Calculated properties

Rb2Mn3Se4 (Ibam), neutral Mn-on-Rb antisite, 36-atom cell by r2SCAN (remark: not the ground state) → mean outward shift of the defect site's first shell of neighbours -0.056 Å, largest shift of a host atom 0.580 Å
Hf5NiSb3 (P63/mcm), neutral Ni vacancy, 36-atom cell by r2SCAN → mean outward shift of the defect site's first shell of neighbours -0.032 Å, largest shift of a host atom 0.138 Å
PtNi2Ag3O6 (C2/m), neutral Ag vacancy (site 1 of 2), 36-atom cell by r2SCAN → mean outward shift of the defect site's first shell of neighbours 0.112 Å, largest shift of a host atom 0.173 Å
Co$_{3}$Pt$_{5}$ (Cmmm, No. 65), neutral cobalt vacancy (V$_{\mathrm{Co}}$) (next to 2 Co and 10 Pt), 32 atoms per supercell by r2SCAN → mean outward shift of the defect site's first shell of neighbours -0.013 Å, largest shift of a host atom 0.030 Å
Hf$_{2}$TiCrN$_{4}$ (I-4m2, No. 119), neutral chromium vacancy (V$_{\mathrm{Cr}}$), 32 atoms per supercell by r2SCAN → mean outward shift of the defect site's first shell of neighbours 0.111 Å, largest shift of a host atom 0.129 Å
InGaAlP$_{3}$ (Cc, No. 9), neutral phosphorus-on-aluminum antisite (P$_{\mathrm{Al}}$), 36 atoms per supercell by r2SCAN → mean outward shift of the defect site's first shell of neighbours 0.040 Å, largest shift of a host atom 0.223 Å
CrPtPdNi (F222, No. 22), neutral nickel vacancy (V$_{\mathrm{Ni}}$), 32 atoms per supercell by PBEsol → mean outward shift of the defect site's first shell of neighbours -0.015 Å, largest shift of a host atom 0.042 Å
Fe$_{6}$NiGaN$_{2}$ (Fm-3m, No. 225), neutral nickel-on-gallium antisite (Ni$_{\mathrm{Ga}}$), 40 atoms per supercell by r2SCAN → mean outward shift of the defect site's first shell of neighbours -0.021 Å, largest shift of a host atom 0.021 Å
SrBi$_{2}$O$_{6}$ (P6$_{3}$/mcm, No. 193), neutral bismuth vacancy (V$_{\mathrm{Bi}}$), 36 atoms per supercell by r2SCAN → mean outward shift of the defect site's first shell of neighbours 0.292 Å, largest shift of a host atom 0.371 Å
Zr2NbPd (P4/mmm), neutral Nb-on-Pd antisite, 32-atom cell by r2SCAN → mean outward shift of the defect site's first shell of neighbours 0.026 Å, largest shift of a host atom 0.144 Å
Ca$_{2}$SnS$_{4}$ (Pbam, No. 55), neutral sulfur vacancy (V$_{\mathrm{S}}$) (next to 4 Ca and 1 Sn), 28 atoms per supercell by r2SCAN → mean outward shift of the defect site's first shell of neighbours 0.018 Å, largest shift of a host atom 0.293 Å
YNbN2 (Pnma), neutral Nb vacancy, 32-atom cell by r2SCAN → mean outward shift of the defect site's first shell of neighbours 0.133 Å, largest shift of a host atom 0.231 Å
CrTi$_{3}$C$_{3}$N (Cm, No. 8), neutral nitrogen vacancy (V$_{\mathrm{N}}$), 32 atoms per supercell by PBEsol → mean outward shift of the defect site's first shell of neighbours 0.086 Å, largest shift of a host atom 0.204 Å
CsAgBr$_{2}$Cl (I4/mmm, No. 139), neutral silver vacancy (V$_{\mathrm{Ag}}$) (next to 4 Br and 2 Cl), 30 atoms per supercell by PBEsol → mean outward shift of the defect site's first shell of neighbours 0.184 Å, largest shift of a host atom 0.509 Å
CuCoNiO$_{4}$ (Imma, No. 74), neutral cobalt vacancy (V$_{\mathrm{Co}}$), 28 atoms per supercell by r2SCAN → mean outward shift of the defect site's first shell of neighbours 0.148 Å, largest shift of a host atom 0.205 Å
In4NPAs2 (Pmm2), neutral P-on-As antisite, 32-atom cell by r2SCAN → mean outward shift of the defect site's first shell of neighbours -0.058 Å, largest shift of a host atom 0.067 Å
SrAuZnGa$_{2}$ (I-4m2, No. 119), neutral gallium vacancy (V$_{\mathrm{Ga}}$), 25 atoms per supercell by r2SCAN → mean outward shift of the defect site's first shell of neighbours -0.246 Å, largest shift of a host atom 0.353 Å
ordered In$_{0.25}$Al$_{0.75}$As$_{0.5}$Sb$_{0.5}$ (R3m, No. 160), neutral antimony-on-indium antisite (Sb$_{\mathrm{In}}$), 32 atoms per supercell by r2SCAN → mean outward shift of the defect site's first shell of neighbours 0.135 Å, largest shift of a host atom 0.223 Å
HfTa$_{7}$C$_{8}$ (P2/m, No. 10), neutral hafnium-on-tantalum antisite (Hf$_{\mathrm{Ta}}$) (site 5 of 5), 32 atoms per supercell by r2SCAN → mean outward shift of the defect site's first shell of neighbours 0.032 Å, largest shift of a host atom 0.034 Å
Ba$_{2}$ZrMoO$_{6}$ (I4/mmm, No. 139), neutral oxygen vacancy (V$_{\mathrm{O}}$), 30 atoms per supercell by r2SCAN → mean outward shift of the defect site's first shell of neighbours 0.046 Å, largest shift of a host atom 0.114 Å
AgVF$_{6}$ (C2/m, No. 12), neutral silver vacancy (Vac$_{\mathrm{Ag}}$), 32 atoms per supercell by PBEsol → mean outward shift of the defect site's first shell of neighbours 0.004 Å, largest shift of a host atom 0.207 Å
ordered In$_{0.4}$Al$_{0.6}$P$_{0.4}$Sb$_{0.6}$ (Cm, No. 8), neutral indium vacancy (V$_{\mathrm{In}}$) (next to 4 P), 30 atoms per supercell by r2SCAN → mean outward shift of the defect site's first shell of neighbours -0.029 Å, largest shift of a host atom 0.223 Å
Ti$_{10}$FeSb$_{5}$ (C2, No. 5), neutral titanium vacancy (V$_{\mathrm{Ti}}$) (15-fold site), 32 atoms per supercell by r2SCAN (remark: doubtful) → mean outward shift of the defect site's first shell of neighbours 0.018 Å, largest shift of a host atom 0.193 Å
Ni$_{5}$Cu$_{2}$Ga (I4/mmm, No. 139), neutral nickel vacancy (V$_{\mathrm{Ni}}$) (next to 4 Ga and 8 Ni), 32 atoms per supercell by r2SCAN → mean outward shift of the defect site's first shell of neighbours -0.028 Å, largest shift of a host atom 0.045 Å
UCdO4 (Cmmm), neutral Cd vacancy, 24-atom cell by PBEsol → mean outward shift of the defect site's first shell of neighbours 0.145 Å, largest shift of a host atom 0.160 Å
Hf$_{3}$Co$_{2}$Ni$_{4}$Si$_{6}$ (C2/m, No. 12), neutral silicon vacancy (V$_{\mathrm{Si}}$) (site 1 of 3), 45 atoms per supercell by r2SCAN → mean outward shift of the defect site's first shell of neighbours -0.149 Å, largest shift of a host atom 0.300 Å
Ag$_{6}$Cu$_{5}$Al (Amm2, No. 38), neutral silver vacancy (V$_{\mathrm{Ag}}$) (next to 8 Ag, 2 Al and 2 Cu), 36 atoms per supercell by r2SCAN → mean outward shift of the defect site's first shell of neighbours -0.047 Å, largest shift of a host atom 0.151 Å
Ti$_{2}$RhNiSb$_{2}$ (R3m, No. 160), neutral nickel vacancy (V$_{\mathrm{Ni}}$), 24 atoms per supercell by r2SCAN → mean outward shift of the defect site's first shell of neighbours -0.111 Å, largest shift of a host atom 0.195 Å
In$_{4}$Ga$_{3}$As$_{7}$ (P1, No. 1), neutral indium vacancy (V$_{\mathrm{In}}$) (site 3 of 4), 28 atoms per supercell by r2SCAN → mean outward shift of the defect site's first shell of neighbours -0.299 Å, largest shift of a host atom 0.383 Å
GaAl6As6Sb (Cm), neutral Al-on-As antisite (site 2 of 6), 42-atom cell by r2SCAN → mean outward shift of the defect site's first shell of neighbours 0.093 Å, largest shift of a host atom 0.154 Å
V$_{6}$RhGa (Pm-3, No. 200), neutral gallium vacancy (Vac$_{\mathrm{Ga}}$), 32 atoms per supercell by r2SCAN → mean outward shift of the defect site's first shell of neighbours -0.018 Å, largest shift of a host atom 0.026 Å
clinopyroxene NaFeGe$_{2}$O$_{6}$, neutral iron vacancy (V$_{\mathrm{Fe}}$), 40 atoms per supercell by r2SCAN (remark: not the ground state) → mean outward shift of the defect site's first shell of neighbours 0.126 Å, largest shift of a host atom 0.821 Å